## Sn2Si2CGe3 (space group Amm2), at 8 GPa
SCAN results
electronic density of states near the Fermi level (within about 0.2 eV): 0.116 states/eV per atom